When AsTeS2 (P1) is calculated with HSE06+D3(BJ), the calculated largest energy gap near the Fermi level is 1.715 eV and the calculated gap between the highest occupied and lowest unoccupied levels is 1.715 eV.
We ran WC on the neutral Na vacancy (V_{Na}) (site 2 of 2) in Na4AgI5 (R-3m) (30-atom cell) (remark: doubtful: the moment doesn't fit the electron count, so bands are partly filled on this k-mesh) and found that its calculated largest energy gap near the Fermi level is 2.792 eV and its calculated gap between the highest occupied and lowest unoccupied levels is 0.000 eV.
We ran B1WC on a substitutional Er impurity at the Al site (Er_{Al}) in Rh2O3(II)-type Al2O3 (1 in 16) (remark: doubtful) and found that its calculated largest energy gap near the Fermi level is 5.497 eV. In the lab, undoped Al2O3 (sapphire, R-3c) shows a band gap of 9.25 eV.
We ran HSE on a substitutional S impurity at the F site (S_{F}) (site 1 of 2) in In2TiF6 (C2/m) (1 in 18) (remark: doubtful: a hybrid seldom loses a moment, so this one has probably kept a false state from its start) and found that its calculated largest energy gap near the Fermi level is 1.276 eV, its calculated gap between the highest occupied and lowest unoccupied levels is 0.000 eV, its total magnetization of the cell is 0.000 μB and its largest on-site spin moment is 0.000 μB.
We ran HSE on GaAl3Sb4 (Cc) and found that its calculated largest energy gap near the Fermi level is 1.629 eV and its calculated gap between the highest occupied and lowest unoccupied levels is 1.629 eV.
When a substitutional vanadium impurity at the Sn site in Ca2SnO4 (Imma) (1 in 4) is calculated with TPSSh, the calculated largest energy gap near the Fermi level is 2.587 eV, the calculated gap between the highest occupied and lowest unoccupied levels is 2.587 eV, the total magnetization of the cell is 1 μB and the largest on-site spin moment is 0.976 μB. As measured, undoped Ca2SnO4 (Pbam) has a band gap of 5.05 eV.
We ran r2SCAN+D3(BJ) on neutral Sb on the Te site (Sb_{Te}) (next to 2 Bi and 4 Sb) in BiSb5Se6Te3 (P1) (30-atom cell) and found that its calculated largest energy gap near the Fermi level is 0.612 eV and its calculated gap between the highest occupied and lowest unoccupied levels is 0.000 eV.
We ran DFT-LDA on a substitutional Bi impurity at the Te site (Bi_{Te}) in CsLaTe2 (R-3m) (1 in 14) and found that its calculated largest energy gap near the Fermi level is 1.065 eV and its calculated gap between the highest occupied and lowest unoccupied levels is 0.000 eV.
When a substitutional Pd impurity at the Si site (Pd_{Si}) in SiO2 (P6322) (1 in 12) is calculated with r²SCAN (remark: doubtful), the calculated largest energy gap near the Fermi level is 3.907 eV. Experiment gives undoped SiO2 (amorphous, fused silica) a band gap of 9.0 eV (298 K).
When a substitutional Se impurity at the As site (Se_{As}) in Bi4As2S3 (P-3m1) (1 in 8) is calculated with SCAN, the calculated largest energy gap near the Fermi level is 0.522 eV and the calculated gap between the highest occupied and lowest unoccupied levels is 0.000 eV.
When the neutral Ga vacancy (V_{Ga}) (site 1 of 3) in Ga3Al3P4As2 (P3m1) (48-atom cell) is calculated with HSE (remark: doubtful: the moment doesn't fit the electron count, so bands are partly filled on this k-mesh), the calculated largest energy gap near the Fermi level is 1.098 eV, the calculated gap between the highest occupied and lowest unoccupied levels is 0.000 eV, the total magnetization of the cell is 1.5 μB and the largest on-site spin moment is 0.312 μB.
We ran rVV10 on a substitutional Ga impurity at the Ag site (Ga_{Ag}) in AgNCO (P21/m) (1 in 8) and found that its calculated largest energy gap near the Fermi level is 2.796 eV and its calculated gap between the highest occupied and lowest unoccupied levels is 2.796 eV.
We ran vdW-DF-cx on a freestanding sheet of Zr6S3Se8Cl (far pair) and found that its calculated largest energy gap near the Fermi level is 0.483 eV and its calculated gap between the highest occupied and lowest unoccupied levels is 0.000 eV.
We ran r2SCAN+rVV10 on a neutral P vacancy (site 6 of 8) in InGa2Al5P8 (Pm) (32-atom cell) (remark: doubtful) and found that its calculated largest energy gap near the Fermi level is 0.430 eV.
When a substitutional Cl impurity at the F site (Cl_{F}) (2-fold site) in SrYF5 (C2/c) (1 in 20) is calculated with EV93, the calculated largest energy gap near the Fermi level is 7.218 eV and the calculated gap between the highest occupied and lowest unoccupied levels is 7.218 eV.
When a substitutional Nd impurity at the La site (Nd_{La}) in LaCuO3 (Ama2) (1 in 6) is calculated with HSE (remark: doubtful), the calculated largest energy gap near the Fermi level is 1.892 eV.